DFT-r2SCAN run on RhNiHfMg [No. 216] finished: interband ε2 (3 eV) = 12, interband ε2 (5 eV) = 12
DFT-r2SCAN run on Ga2In2Ag5 [No. 12] finished: interband ε2 (3 eV) = 9.9, interband ε2 (5 eV) = 3.0
DFT-r2SCAN run on Ti3VAl2C2 [P3m1] finished: interband ε2 (3 eV) = 15, interband ε2 (5 eV) = 14
DFT-r2SCAN run on PdSr2Si [No. 38] finished: interband ε2 (3 eV) = 8.6, interband ε2 (5 eV) = 4.9
DFT-r2SCAN run on C15 Ni2Gd finished: interband ε2 (3 eV) = 17, interband ε2 (5 eV) = 7.4
r2SCAN+rVV10 run on Rh3PtTe8 [No. 12] finished: interband ε2 (0.5 eV) = 26, interband ε2 (0.75 eV) = 26, interband ε2 (1 eV) = 23, interband ε2 (1.25 eV) = 23, interband ε2 (1.5 eV) = 24, interband ε2 (2 eV) = 22
DFT-r2SCAN run on In6Mg6Sr [No. 71] finished: interband ε2 (0.5 eV) = 139, interband ε2 (0.75 eV) = 91, interband ε2 (1 eV) = 53, interband ε2 (1.25 eV) = 41, interband ε2 (1.5 eV) = 35, interband ε2 (2 eV) = 28
DFT-r2SCAN run on Zn3CoNb2 [No. 194] finished: interband ε2 (3 eV) = 15, interband ε2 (5 eV) = 5.4
r2SCAN+rVV10 run on AgSbTe [No. 12] finished: interband ε2 (3 eV) = 20, interband ε2 (5 eV) = 7.0
DFT-r2SCAN run on Ru2CoMgC [No. 123] finished: interband ε2 (3 eV) = 14, interband ε2 (5 eV) = 8.6
DFT-r2SCAN run on CuPt2Pd5 [No. 139] finished: interband ε2 (3 eV) = 9.9, interband ε2 (5 eV) = 4.6
DFT-r2SCAN run on Cu4Pt3 [No. 148] finished: interband ε2 (0.5 eV) = 61, interband ε2 (0.75 eV) = 32, interband ε2 (1 eV) = 31, interband ε2 (1.25 eV) = 35, interband ε2 (1.5 eV) = 32, interband ε2 (2 eV) = 20
DFT-r2SCAN run on IrLa [No. 62] finished: interband ε2 (0.5 eV) = 26, interband ε2 (0.75 eV) = 38, interband ε2 (1 eV) = 42, interband ε2 (1.25 eV) = 37, interband ε2 (1.5 eV) = 39, interband ε2 (2 eV) = 33
DFT-r2SCAN run on Rh7La4P6 [No. 229] finished: interband ε2 (0.5 eV) = 54, interband ε2 (0.75 eV) = 53, interband ε2 (1 eV) = 34, interband ε2 (1.25 eV) = 22, interband ε2 (1.5 eV) = 17, interband ε2 (2 eV) = 18
DFT-r2SCAN run on RhRuSc6 [No. 139] finished: interband ε2 (0.5 eV) = 70, interband ε2 (0.75 eV) = 57, interband ε2 (1 eV) = 34, interband ε2 (1.25 eV) = 22, interband ε2 (1.5 eV) = 16, interband ε2 (2 eV) = 13
DFT-r2SCAN run on SnZn2Sc5 [No. 140] finished: interband ε2 (3 eV) = 10, interband ε2 (5 eV) = 7.0
DFT-r2SCAN run on Sn2GaMgBa [No. 119] finished: interband ε2 (0.5 eV) = 24, interband ε2 (0.75 eV) = 28, interband ε2 (1 eV) = 23, interband ε2 (1.25 eV) = 20, interband ε2 (1.5 eV) = 18, interband ε2 (2 eV) = 29
DFT-r2SCAN run on AlY5Se4 [No. 87] finished: interband ε2 (3 eV) = 6.9, interband ε2 (5 eV) = 5.4
DFT-r2SCAN run on Nb2Rh9Cu [P4/mmm] finished: interband ε2 (0.5 eV) = 88, interband ε2 (0.75 eV) = 75, interband ε2 (1 eV) = 70, interband ε2 (1.25 eV) = 57, interband ε2 (1.5 eV) = 49, interband ε2 (2 eV) = 38
DFT-r2SCAN run on Ti2PtAs2 [P63/mmc] finished: interband ε2 (0.5 eV) = 71, interband ε2 (0.75 eV) = 50, interband ε2 (1 eV) = 37, interband ε2 (1.25 eV) = 29, interband ε2 (1.5 eV) = 22, interband ε2 (2 eV) = 19
DFT-r2SCAN run on Mo15Ti [No. 65] finished: interband ε2 (3 eV) = 24, interband ε2 (5 eV) = 19
DFT-r2SCAN run on Au3Ni [No. 123] finished: interband ε2 (0.5 eV) = 165, interband ε2 (0.75 eV) = 113, interband ε2 (1 eV) = 62, interband ε2 (1.25 eV) = 34, interband ε2 (1.5 eV) = 23, interband ε2 (2 eV) = 16
DFT-r2SCAN run on Ag6BaSi2 [No. 123] finished: interband ε2 (0.5 eV) = 31, interband ε2 (0.75 eV) = 34, interband ε2 (1 eV) = 35, interband ε2 (1.25 eV) = 25, interband ε2 (1.5 eV) = 19, interband ε2 (2 eV) = 14
DFT-r2SCAN run on BiNi2Hf2 [No. 127] finished: interband ε2 (0.5 eV) = 27, interband ε2 (0.75 eV) = 42, interband ε2 (1 eV) = 45, interband ε2 (1.25 eV) = 42, interband ε2 (1.5 eV) = 26, interband ε2 (2 eV) = 23